DFT results

At the HSE06 (partly with r2SCAN force constants) + T-matrix and Boltzmann transport level, Mg replacing C (MgC) in 3C-silicon carbide [No. 216] (q = +4, Mg relaxed off-site to a vacancy–interstitial-like geometry, no electron–phonon scattering, defect density 1e20 cm⁻³, T = 300 K, relaxation time approximation) (remark: the same calculation in r2SCAN missed its lab check on dopants that give free carriers; the defect's scattering is probably a little low; may not be converged in the phonon mesh; from a small supercell, whose images affect the defect strongly) shows a phonon frequency at 50% thermal conductivity accumulation of 1.9 THz and a phonon MFP at 50% thermal conductivity accumulation of 3400 nm.
According to PBEsol (partly with r2SCAN force constants) + T-matrix and Boltzmann transport, Br on N's site in wurtzite AlN [P63mc] (charge +2, no free-carrier scattering, 1e20 defects/cm³, 300 K, relaxation-time approximation) (remark: the same calculation in r2SCAN missed its lab check on dopants that give free carriers; the defect's scattering is probably a little low) has a phonon frequency at 50% thermal conductivity accumulation of 3.0 THz and a phonon MFP at 50% thermal conductivity accumulation of 230 nm.